First-principles data

Calculations on gaseous Cr(CO)4(PF3) (name: tetracarbonyl(trifluorophosphine)chromium) with ωB97X-D3(BJ) yield a shortest central atom–ligand distance d(Cr–C) of 1.842 angstrom, a longest centre–ligand distance r_max(Cr–C) of 1.910 angstrom, a distance between Cr and P of 2.195 angstrom, a smallest C–Cr–C bond angle of 89 °, a max. bond angle C-Cr-C of 178 ° and a smallest C–Cr–P bond angle of 88 °.